DFT results

[r2SCAN + Kubo-Greenwood on PBEsol geometries] ruthenium aluminide (RuAl) (Pm-3m, No. 221), random distribution of Pd on the Ru sublattice, mean over directions with stationary atoms, defect-to-lattice-site ratio 11.8:100, or 24% of the ruthenium positions: residual resistivity = 23.4 μΩ cm, residual resistivity per defect concentration = 2.0 μΩ cm per % of sites
[PBEsol + Kubo-Greenwood] copper dialuminide (CuAl₂) (I4/mcm, No. 140), random distribution of In on the Al sublattice, mean over directions with stationary atoms, defect-to-lattice-site ratio 6.2:100, or 9% of the aluminum positions (remark: the extrapolation to zero broadening is over 20% unsure; may be somewhat high, as the method gives the perfect crystal a resistivity too): residual resistivity = 2.8 μΩ cm, residual resistivity per defect concentration = 0.45 μΩ cm per % of sites
[LDA + Kubo-Greenwood on PBEsol geometries] rhodium metal (Rh) (Fm-3m, No. 225), random distribution of I on the Rh sublattice, defect-to-lattice-site ratio 5.8:100, frozen ions, orientationally averaged: residual resistivity = 24.7 μΩ cm, residual resistivity per defect concentration = 4.3 μΩ cm per % of sites